First-principles data

crystal	space group	case	method	remark	result
lanthanum ruthenium aluminum oxide La<sub>3</sub>RuAl<sub>2</sub>O<sub>9</sub>	Cmmm, orthorhombic	-	PBEsol	-	D(E) averaged from about 0.4 eV below to about 0.4 eV above E<sub>F</sub> 0.173 states/eV per atom; spin polarization around the Fermi energy -4.80 %
Zr<sub>2</sub>CN	Pm, monoclinic	-	SCAN	-	D(E) averaged from about 0.4 eV below to about 0.4 eV above E<sub>F</sub> 0.332 states/eV per atom
NaW3O9	P6/mmm	-	PBEsol	-	D(E) averaged from about 0.4 eV below to about 0.4 eV above E<sub>F</sub> 0.135 states/eV per atom
Zr<sub>2</sub>Se<sub>3</sub>Te	P-3m1, trigonal	-	rSCAN	-	D(E) averaged from about 0.4 eV below to about 0.4 eV above E<sub>F</sub> 0.188 states/eV per atom
scandium nickel antimonide Sc<sub>5</sub>NiSb<sub>3</sub>	P6<sub>3</sub>/mcm, hexagonal	-	PBEsol	-	D(E) averaged from about 0.4 eV below to about 0.4 eV above E<sub>F</sub> 0.930 states/eV per atom
molybdenum hafnium carbide MoHf<sub>2</sub>C<sub>3</sub>	P6<sub>3</sub>mc, hexagonal	-	PBE	-	D(E) averaged from about 0.4 eV below to about 0.4 eV above E<sub>F</sub> 0.642 states/eV per atom; spin polarization around the Fermi energy 6.45 %; highest spin magnetic moment among all atomic sites 0.227 μB
niobium tungsten molybdenum selenide NbW<sub>2</sub>MoSe<sub>8</sub>	Imm2, orthorhombic	-	optB88-vdW	doubtful	D(E) averaged from about 0.4 eV below to about 0.4 eV above E<sub>F</sub> 0.285 states/eV per atom
rhenium telluride ReTe<sub>2</sub>	Pa-3, cubic	-	SCAN	doubtful	D(E) averaged from about 0.4 eV below to about 0.4 eV above E<sub>F</sub> 0.971 states/eV per atom
Pt<sub>2</sub>SSe<sub>3</sub>	P2/m, monoclinic	-	r²SCAN+rVV10	-	D(E) averaged from about 0.4 eV below to about 0.4 eV above E<sub>F</sub> 0.181 states/eV per atom
GaInNSb	P3m1, trigonal	-	r²SCAN	-	D(E) averaged from about 0.4 eV below to about 0.4 eV above E<sub>F</sub> 0.248 states/eV per atom
W<sub>2</sub>SnMoSe<sub>4</sub>Te<sub>4</sub>	Cm, monoclinic	-	rev-vdW-DF2	-	D(E) averaged from about 0.4 eV below to about 0.4 eV above E<sub>F</sub> 0.237 states/eV per atom
Sn<sub>2</sub>Si<sub>4</sub>C<sub>5</sub>Ge	Pm, monoclinic	-2.4% [100] uniaxial strain	vdW-DF-cx	-	D(E) averaged from about 0.4 eV below to about 0.4 eV above E<sub>F</sub> 0.095 states/eV per atom